a fit to the RPA's screening (on r2SCAN's bands) run on ilmenite-type MgSnO₃ finished: inverse screening length μ = 1.44 Å⁻¹
r2SCAN+rVV10 run on chalcopyrite CuBS₂ finished: volumetric mass density = 4.12 g/cm^3, decomposition energy ΔEd (compound minus competing phases) = -23 meV atom⁻¹, E_coh per atom = 4.61 eV/atom
HSE06 run on monoclinic B2 O7 Te2 (C2) finished: computed band gap Eg = 5.1 eV
r²SCAN run on Hf5Pd4Au2Sn6 (Cm) finished: V/N = 23 A^3/atom
r²SCAN run on SrRhF7 (P-1) finished: enthalpy of formation = -2.5 eV/atom
r²SCAN run on Li2CaBi (Fm-3m) (remark: the magnetic order is undecided) finished: max. atomic moment = 0.22 μ_B, spontaneous magnetization = 0.12 T, unsigned degree of spin polarisation at EF = 70 %, energy advantage of parallel spin alignment over the best alternative arrangement = 11 meV per magnetic atom
r²SCAN run on rhombohedral Co1 O3 Ti1 (R3c) finished: volumetric mass density = 5.05 g/cm^3, decomposition energy ΔEd (compound minus competing phases) = 23 meV atom⁻¹, E_coh per atom = 6.04 eV/atom [experiment: Co1 O3 Ti1 (rhombohedral, R-3): density = 5 g/cm³ (298 K)]
r2SCAN+rVV10 run on rhombohedral Cs1 S2 Sm1 (R3̄m) finished: enthalpy of formation = -2.2 eV/atom
HSE06 run on monoclinic O6 Sr3 W1 (P2₁/c) finished: computed minimum vertical gap between the valence and conduction bands = 4.74 eV
r²SCAN run on Li2TiVO4 (I-4m2) finished: modulus of elasticity in shear = 118 GPa, Young's modulus of elasticity = 285 GPa
r²SCAN run on tetragonal As2 U1 (P4/nmm) finished: enthalpy of formation = -0.9 eV/atom [experiment: formation enthalpy = -251 kJ/mol (298 K)]
r2SCAN+U run on Ba4Fe4O11 (Cmmm) finished: V/N = 13 A^3/atom